DFT results

Q: What does r2SCAN give for monoclinic GePd₅Sc₆ (P2/m)?
A: The electrons per atom (filled shells, Sc 3d) is 1.7, the band centre from the Fermi level (filled shells, Sc 3d) is -2.38 eV, the electrons per atom (filled shells, Pd 4d) is 9.3, the band centre from the Fermi level (filled shells, Pd 4d) is -3.61 eV, the electrons per atom (filled shells, Ge 4s) is 1.5 and the band centre from the Fermi level (filled shells, Ge 4s) is -8.83 eV.